Computed values

DFT (r2SCAN) gives a (010)-oriented surface of Ta4NbGe3 in I4/mcm (film thickness 10.1 Å) a WF of 4.51 eV.
DFT-PBEsol predicts that the (110) surface of Sc5RuPd4 in P4/mmm (6.9 Å film) has a WF of 3.86 eV.
r2SCAN+rVV10 gives a (110)-oriented surface of Ir2PtNiAl4 in P4mm (film thickness 10.4 Å) a WF of 5.06 eV.
optPBE-vdW predicts that a (11-20)-oriented surface of TiRhZn in P-3m1 (film thickness 8.7 Å) has a WF of 4.36 eV.
hybrid DFT (HSE06) predicts that a (100)-oriented surface of Ni5Ge in Cmmm (film thickness 7.1 Å) (remark: doubtful) has a WF of 4.45 eV.
HSE12s gives a (100) film of MgLa2P2 (about 12 Å thick (on the ordered crystal's own axes), with Sc for the outermost La) a WF of 3.28 eV.
BEEF-vdW predicts that a slab cut parallel to the (010) plane of La3Bi7 (thickness of about 13 Å, with substitution of the outermost Bi by Sn) has a WF of 3.53 eV.
hybrid DFT (HSE06) gives the (100) surface of Co2Pt in Pnma (5.1 Å film) (remark: doubtful: the cells may be in different spin or electronic states, so their differences needn't come from the stated change) a WF of 4.54 eV.